[rVV10] NiSe in P-3m1, 2D form, 2-layer: work function = 4.83 eV
[rev-vdW-DF2] Cu2Au3Pd3 in Immm, (100) slab, thickness t = 5.9 Å: work function = 5.36 eV
[mBEEF] Cr3Si4 in I4/mmm, (110) slab, thickness t = 6.4 Å: work function = 4.53 eV
[GGA-PBEsol] La5Cu4Zn in P4/mmm, (101) surface, 10.6 Å film: work function = 3.14 eV
[SG4] Al2ZnSc2 in P4/mbm, (100) slab, thickness t = 6.5 Å: work function = 3.39 eV
[HSE] AuInAs2 in C2/m, (010) slab, thickness t = 5.5 Å: work function = 3.81 eV
[r²SCAN] Mo2V9 in C2/m, (110) slab, thickness t = 4.0 Å: work function = 4.00 eV
[r²SCAN] Y3Mg2 in P4/mmm, (101) slab, thickness t = 10.9 Å: work function = 3.23 eV
[GGA-PBEsol] CuIrHfSc in F-43m, (110) slab, thickness t = 11.4 Å: work function = 3.91 eV
[r²SCAN] WSb2S in C2/m, (110) slab, thickness t = 6.3 Å: work function = 4.56 eV
[GGA-PBEsol] TiHf4C2N3 in Immm, (001) slab, thickness t = 7.9 Å: work function = 3.67 eV
[HSE] Ti5Co in P63/mmc, (10-10) surface, 14.1 Å film: work function = 3.70 eV
[HSE] Zn3AuCa in Cmcm, (110) slab, thickness t = 20.5 Å: work function = 3.70 eV
[HSE] V5Ge in Cmmm, (010) slab, thickness t = 18.4 Å: work function = 4.90 eV
[HSE] Co2Fe3Mn in Cmmm, (010) slab, thickness t = 11.9 Å: work function = 4.71 eV
[DFT-LDA] Al5Ni2CoRu2 in P4mm, (110) slab, thickness t = 8.3 Å: work function = 4.92 eV